Simulation summary

Compound; Space group; Functional; Formation energy [eV atom⁻¹]; observed
Ba2Bi2O5 (barium bismuth oxide); C2/c; r²SCAN+rVV10; -2.09; -
CuSe (copper selenide); P-6m2; r²SCAN; -0.18; CuSe (P63/mmc): formation enthalpy = -39.5 kJ/mol (298 K)
Ni5GaSb3 (nickel gallium antimonide); P-6m2; r²SCAN; -0.29; -
Ce-Pd-Bi compound CePdBi2; P4/nmm; r²SCAN; -0.75; -
InSbO4; P2/c; optB86b-vdW; -1.61; -
BiCuOSe; P4/nmm; r²SCAN+rVV10; -0.76; -
YbPt2Si2 (ytterbium platinum silicide); I4/mmm; r²SCAN; -1.02; -
InCl3 (indium chloride); R-3c; r²SCAN+rVV10; -1.40; InCl3 (C2/m): formation enthalpy = -128.4 kcal/mol (298 K)
LiZnAlF6 (lithium zinc aluminum fluoride); P-421m; r²SCAN; -3.27; -
CaMo2P2 (calcium molybdenum phosphide); I4/mmm; GGA-PBE; -0.60; -
RbYO2 (rubidium yttrium oxide); R-3m; r²SCAN; -2.96; -
half-Heusler LaPdBi; -; r²SCAN+rVV10; -1.09; -